compound & symmetry & case & method & remark & theoretical band gap [eV] & measured \\
\hline
InGa$_2$P$_2$Sb & Imm2 & - & DD-PBE0 & - & 0.51 & - \\
NbTiCN & R3m & at 7.5 GPa & DFT (PBEsol) & - & 0.00 & - \\
ZnSe & - & (110) plane strained biaxially by +2% & revPBE0 & - & 2.92 & unstrained ZnSe (F-43m): band gap 2.71 eV (298 K) \\
NaScBi$_2$O$_6$ & R3 & - & hybrid DFT (HSE06) & - & 1.75 & - \\
CuAl$_2$SbSe$_2$ & I$\bar{4}$m2 & at the lattice parameters of CuAl$_2$AsSe$_2$ & hybrid DFT (HSE06) & - & 1.30 & - \\
CoB & Pnma & +3% biaxial strain in the (010) plane & PBEsol+DMFT & - & 0.00 & unstrained CoB (Pnma): band gap 0 eV (a metal, no gap) \\
LiInF$_4$ & Cmmm & - & TASK & - & 6.85 & - \\
Ga$_2$AsBi & I$\bar{4}$2d & at the lattice parameters of Al$_2$AsBi & r2SCAN+SOC & doubtful: so small a gap may close between the k-points & 0.03 & - \\
γ-GeTe & Pnma & - & hybrid DFT (HSE06) & - & 0.00 & GeTe (amorphous): optical gap 0.7 eV (298 K, Tauc gap) \\
ordered Hg$_{0.25}$Cd$_{0.75}$Se & P$\bar{4}$3m & - & hybrid DFT (HSE06) & - & 1.02 & - \\
ordered W$_{0.5}$Mo$_{0.5}$Pt & Pmmm & at the lattice parameters of WMoRh$_2$ & LAK & - & 0.00 & - \\
W$_2$CoNi & Pmm2 & - & DFT (r2SCAN) & - & 0.00 & - \\
Cd2PAt & I-42d & - & hybrid DFT (HSE06) & - & 1.46 & - \\
PdGeTe & Pmn2$_1$ & - & hybrid DFT (HSE06) & - & 0.00 & - \\
Sr$_2$P$_2$O$_7$ & C2/m & - & r2SCAN+D3(BJ) & - & 5.61 & - \\
RbB$_2$NbO$_6$ & R$\bar{3}$ & at the lattice parameters of KB$_2$NbO$_6$ & DFT (PBEsol) & - & 2.63 & - \\